Hf3TlB5 in P-6m2 by r²SCAN → density ρ 12.05 g/cm^3, energy relative to the most stable decomposition products 29 meV per atom, energy of cohesion 6.68 eV per atom, Fermi-level density of states 0.25 per eV per atom
In6AlAs7 in R3 by r2SCAN+rVV10 → density ρ 5.40 g/cm^3, energy relative to the most stable decomposition products 2 meV per atom, energy of cohesion 3.33 eV per atom
Ni18Co5O24 in P-3m1 by r2SCAN+U → density ρ 6.59 g/cm^3, energy relative to the most stable decomposition products 24 meV per atom
HgTe2 in Pnnm, #58 by r2SCAN+rVV10 → density ρ 7.72 g/cm^3, energy relative to the most stable decomposition products 133 meV per atom, energy of cohesion 1.89 eV per atom, Fermi-level density of states 0.25 per eV per atom
PtCo in P4/nmm, #129 by r²SCAN → density ρ 15.98 g/cm^3, energy of cohesion 5.27 eV per atom, Fermi-level density of states 0.835 per eV per atom; vs experiment: PtCo (P4/mmm): density = 15.7 g/cm³ (permanent-magnet alloy, 76.7 wt% Pt)
Al2ZnW in I4/mmm, #139 by r²SCAN → density ρ 8.63 g/cm^3, energy relative to the most stable decomposition products -17 meV per atom, energy of cohesion 4.31 eV per atom, Fermi-level density of states 0.07 per eV per atom
Li8Ge2TeSe7 in Pmn2_1, #31 by r2SCAN+rVV10 → density ρ 3.52 g/cm^3, energy relative to the most stable decomposition products 10 meV per atom, energy of cohesion 3.40 eV per atom
CsPr5Ru9Ir3Si10Sb2 in Pmm2 by r²SCAN → density ρ 8.20 g/cm^3, energy relative to the most stable decomposition products 37 meV per atom, Fermi-level density of states 0.46 per eV per atom
Zr12Al4N9 in P-62m, #189 by r²SCAN → density ρ 6.24 g/cm^3, energy relative to the most stable decomposition products 155 meV per atom, energy of cohesion 6.44 eV per atom, Fermi-level density of states 0.39 per eV per atom
Zr5ThC3N3 in P2_1/m, #11 by r²SCAN → density ρ 7.87 g/cm^3, energy of cohesion 7.39 eV per atom, Fermi-level density of states 0.262 per eV per atom
Al7O9N in C2/m by SCAN → density ρ 3.46 g/cm^3
WLa6O12 in R-3, #148 by r²SCAN → density ρ 6.59 g/cm^3, energy relative to the most stable decomposition products -14 meV per atom, energy of cohesion 6.96 eV per atom
PbS3 in P-42_1m, #113 by r2SCAN+rVV10 → density ρ 5.73 g/cm^3, energy relative to the most stable decomposition products 86 meV per atom, energy of cohesion 3.33 eV per atom
MAB phase AlMn2B2 by r²SCAN → density ρ 5.49 g/cm^3, energy relative to the most stable decomposition products -12 meV per atom, energy of cohesion 4.88 eV per atom, Fermi-level density of states 0.36 per eV per atom
Hf5B6 in Cmmm, #65 by r²SCAN → density ρ 11.97 g/cm^3, energy relative to the most stable decomposition products 17 meV per atom, energy of cohesion 7.13 eV per atom, Fermi-level density of states 0.31 per eV per atom
Hg6MoAs7P7 in R3, #146 by r2SCAN+rVV10 → density ρ 6.77 g/cm^3, energy relative to the most stable decomposition products 255 meV per atom, energy of cohesion 2.54 eV per atom